amorphous In21.8Sn15.2O63 by r2SCAN+rVV10 (remark: a learned potential made the glass) => harmonic specific heat at 500 K 0.424 J/(g K), harmonic specific heat at 600 K 0.437 J/(g K)
amorphous La17.7Hf11.3Al8.7O62.3 by r2SCAN with HSE06's shift (remark: a learned potential made the glass) => calculated E_g (Tauc) 5.560 eV, n at 633 nm 1.990
amorphous Al24Y16O60 by r2SCAN+rVV10 (remark: a learned potential made the glass) => harmonic specific heat at 500 K 0.711 J/(g K), harmonic specific heat at 600 K 0.742 J/(g K)
amorphous Al25Hf7.3La6.2O61.5 by r2SCAN+rVV10 (remark: a learned potential made the glass; this method failed its lab check; its conductivities tend to be low) => κ_AF(600 K) 1.12 W/m-K